| Formula | Symmetry | Theory | Remark | ΔE<sub>f</sub> [eV per atom] | experimental value |
|---|---|---|---|---|---|
| Magnéli phase O<sub>9</sub>Ti<sub>5</sub> | - | DFT (PBEsol) | doubtful | -3.09 | formation enthalpy = -4319.5 kJ/mol (298 K) |
| YbZn2As2 | P-3m1 | r2SCAN+SOC | doubtful: it includes the strain energy of another functional's geometry | -0.79 | - |
| Cu<sub>5</sub>Ni<sub>6</sub>W | Cmmm | SevenNet-l3i5 (machine-learned potential) | - | -0.02 | - |
| Pt<sub>5</sub>RhTa<sub>6</sub> | Immm | DFT (PBEsol) | - | -0.65 | - |
| Hf<sub>3</sub>S<sub>5</sub>Se<sub>5</sub>Ti<sub>2</sub> | Cm | rVV10 | - | -1.38 | - |
| AgAlHg<sub>2</sub>Te<sub>4</sub> | I-42m | r2SCAN+D3(BJ) | - | -0.28 | - |
| As<sub>4</sub>MoV | Cm | PET-OMat-S (machine-learned potential) | - | -0.31 | - |
| ZnGa2SeTe3 | P1 | hybrid DFT (HSE06) | - | -0.56 | - |